[r2SCAN+rVV10 with HSE06 band edges] Pmn21 Cu2MgSiSe4(010) on I-42d CuInS2(101): VBO (Cu2MgSiSe4 − CuInS2) = -0.173 eV, CBO (Cu2MgSiSe4 − CuInS2) = 0.755 eV
[r2SCAN+rVV10 with HSE06 band edges] I41/a SrWO4(112) on R-3m KPrTe2(0001) (remark: 4f levels left out): VBO (SrWO4 − KPrTe2) = -5.68 eV, CBO (SrWO4 − KPrTe2) = -1.33 eV
[r2SCAN+rVV10 with HSE06 band edges] NdPdBi(110)/Si(111), lattice match 2 (remark: 4f levels left out): VBO (NdPdBi − Si) = 0.735 eV, CBO (NdPdBi − Si) = -0.167 eV
[r2SCAN+rVV10 with HSE06 band edges] Y3TaO7(110)/PbSe(111), lattice match 2: VBO (Y3TaO7 − PbSe) = -3.02 eV, CBO (Y3TaO7 − PbSe) = 1.74 eV